compound, case, functional, remark, "log10 of the site-normalized net reaction rate in s⁻¹ at 150 °C, with competing channels neglected", "log10 of the site-normalized net reaction rate in s⁻¹ at 250 °C, with competing channels neglected", "log10 of the site-normalized net reaction rate in s⁻¹ at 350 °C, with competing channels neglected", "log10 of the site-normalized net reaction rate in s⁻¹ at 450 °C, with competing channels neglected"
amorphous SiO2 with 4.1 OH per nm², "reaction OH* + OctSH → C8H17S* + H2O (OctSH = 1-octanethiol), 2.90 nm² cell, gas at 10 Pa", transition-state theory on r2SCAN+rVV10, this method missed its lab check on sticking probabilities; one patch of a glass that a learned potential made; the slab has a lower form, -11.9, -10.3, -9.2, -8.3